bare (0001) face of ruthenium, reaction HfI4 → HfI4* (between the inhibitors) at a full inhibitor layer of 3-hexyne (bound by hexyne → C6H9* + ½ H2; 3.2 per nm²), less one molecule per cell,, cell footprint 1.57 nm², gas pressure set to 10 Pa by transition-state theory on optB88-vdW//r²SCAN+rVV10 (remark: not checked against measurements; from a constrained structure, not a true saddle; the inhibitors move aside, over an unknown barrier; the top may be a constrained point on the way into the layer; with estimated vibrations) → Arrhenius activation energy referenced to the adsorbed state at 250 °C 0.46 eV
amorphous HfO2 with 6.7 OH per nm², reaction [C3H3N2]H* + Hf(NMe2)4 → [C3H3N2]Hf(NMe2)3* + HNMe2 (Hf(NMe2)4 = tetrakis(dimethylamido)hafnium) at a full inhibitor layer of imidazole (bound by imidazole + OH* → C3H3N2* + H2O; 3.3 per nm²), less one molecule per cell,, 1.19 nm² cell, gas at 10 Pa by transition-state theory on HSE06-D3(BJ)//r²SCAN+rVV10 (remark: not checked against measurements; an unconfirmed saddle; one patch of a glass that a learned potential made; other bonds change too; with estimated vibrations) → Arrhenius activation energy referenced to the adsorbed state at 250 °C 0.20 eV, log10(k/s⁻¹) from the adsorbed state at 250 °C 8.8, log10 of the backward rate constant (s⁻¹) at 250 °C 8.7, log10 γ (γ = reaction probability per collision) at 250 °C 0.0